Within r2SCAN on HSE06 geometries, W on Hf's site in HfO2 in Pca21 (charge -3, spin 1/2, about C1 symmetry, nucleus: W with 5 O at 2.03 to 2.32 Å and 1 Hf at 2.92 Å, part of the defect and with the most spin) (remark: transition-metal guests' couplings missed their lab check; the electron may be partly the host's own; the orbital term is left out, and may be large; the isotropic part lacks core polarization; in a test radical the isotropic part was over 25% off the all-electron value) is found to have a ¹⁸³W anisotropic HFCC (A∥ − A_iso)/2 of -20.4 MHz.